r2SCAN meta-GGA gives the bound vacancy–hydrogen pair in Zr in P6_3/mmc (H next to 3 Zr) (remark: rough, from a coarse k-mesh) a defect relaxation volume of -6.3 Å3.

DD-r2SCAN predicts that a hafnium–oxygen divacancy (V_Hf–V_O) in monoclinic HfO2 in P2_1/c (in its lowest form at each charge) (remark: a doubtful electronic state; not checked against measurements) has a V_rel (q = -3, EF = VBM) of 9.3 Å3 and a relaxation volume for q = -3, EF at the CBM of 5.6 Å3.